Simulation summary

Calculations on Li substituting for Mg in dolomite-type MgCdC2O6 in R-3 (1 in 4) with GGA-PBE yield a calculated largest spacing between adjacent energy levels near the Fermi level of 3.485 eV and a calculated energy separation between the highest filled and lowest empty states of 0.000 eV.
With rigid-ion Morse (force field), we obtain for the (110) surface of NiO in Fm-3m (8.7 Å film) (remark: not the ground state) a γ_surf of 2.1 J/m².
Calculations on antimony substituting for lead (Sb_Pb) (site 2 of 2) in orthorhombic Cd1 Pb3 S4 in Pmmm (Sb doping level: 8.33%) with PW91 yield a calculated largest spacing between adjacent energy levels near the Fermi level of 0.303 eV and a calculated energy separation between the highest filled and lowest empty states of 0.000 eV.
With DFT-LDA, we obtain for Ga substituting for Co (6-fold site) in Co9S8 in Fm-3m (1 in 18) (remark: doubtful: it includes the strain energy of another functional's geometry) a substitution energy E_sub of 2.2 eV.